ordered Zr0.25Ti0.75O2 (No. 121) | PET-OMAD-S (machine-learned potential) (remark: doubtful: the cell and its end members may not have kept one structure) | enthalpy of mixing ΔH_mix from the P42/nmc end members ZrO2 and TiO2 -4.053 meV atom⁻¹
ZrTiO4 (I41/a) | rigid-ion Morse (force field) (remark: doubtful: the cell and its end members may not have kept one structure) | enthalpy of mixing ΔH_mix from the P42/nmc end members ZrO2 and TiO2 -19.23 meV atom⁻¹